cubic ordered Mg0.25Zn0.75Se (No. 215), interstitial molybdenum, chemically ordered alloy
functional: DFT-r2SCAN
net atomic charge of Mo from Bader analysis, defect charge state +3: 1.15 e
net atomic charge of Mo from Bader analysis, defect charge state +2: 0.85 e
net atomic charge of Mo from Bader analysis, defect charge state +1: 0.59 e